Computed values

Crystal  Symmetry  System  Theory  Remark  Substitutional energy [eV]
Sc<sub>5</sub>SiS<sub>5</sub>  C2/m  hafnium atom occupying a scandium lattice site (site 1 of 3), 1 of 20 replaced  r2SCAN  -  0.79
Nb3Si2  P4/mbm  Rh substituting for Si, 1 in 12  PBEsol  -  0.78
Cd2GeAs4  Pnma  Cu substituting for Ge, 1 in 4  PBEsol  doubtful  1.42
Ta<sub>5</sub>Rh  P4/mmm  manganese atom occupying a tantalum lattice site (site 2 of 3), 1 of 20 replaced  r2SCAN  -  0.33
MoO3-II  P21/m  Ru substituting for Mo, 1 in 8  rVV10  -  5.40
scheelite-type CaMoO4  I41/a  Pb substituting for Mo, 1 in 8  HSE06  doubtful: it includes the strain energy of another functional's geometry  10.52
CoPt<sub>3</sub>  Pm-3m  palladium atom occupying a cobalt lattice site, 1 of 8 replaced  MACE-MPA-0 (machine-learned potential)  -  0.01
Y<sub>2</sub>MnPt<sub>3</sub>Al<sub>4</sub>  C222  thallium atom occupying an aluminum lattice site (site 2 of 3), 1 of 12 replaced  r2SCAN  -  2.11
Hf3Si2  P4/mbm  Mo substituting for Si, 1 in 12  r2SCAN  -  3.47
Zr2Si  I4/mcm  Ti substituting for Zr, 1 in 16  PET-OMAD-S (machine-learned potential)  -  0.37
Sr<sub>2</sub>PdGa<sub>10</sub>  I4/mmm  barium atom occupying a strontium lattice site, 1 of 4 replaced  r2SCAN  -  -0.07
MgZnSe2  P3m1  Sb substituting for Se (next to 1 Mg and 3 Zn), 1 in 18  PBEsol  -  2.63
SrRu2Ge2  I4/mmm  As substituting for Ge, 1 in 10  r²SCAN+rVV10  doubtful: it includes the strain energy of another functional's geometry  -0.62
AgCu<sub>2</sub>PS<sub>4</sub>  Pmn2<sub>1</sub>  antimony atom occupying a phosphorus lattice site, 1 of 4 replaced  HSE06  -  0.89
TaSn<sub>4</sub>S<sub>6</sub>Se<sub>4</sub>  P3m1  nitrogen atom occupying a sulfur lattice site (site 6 of 6), 1 of 18 replaced  HSE06+D3(BJ)  -  3.16
MoAl<sub>4</sub>  Cm  silver atom occupying a molybdenum lattice site (11-fold site), 1 of 6 replaced  r²SCAN+SOC  -  1.54